1. O vacancy in a-InGaZnO$_4$ (quench rate 3 K/ps), Δμ = 0 relative to ½O$_2$, E$_F$ = CBM, sample 8 with 168 atoms: hybrid DFT (HSE06) (remark: a learned potential made the glass; not checked against measurements; corrected for the glass's own relaxation) lowest defect formation energy over all sites, charge state +2 2.09 eV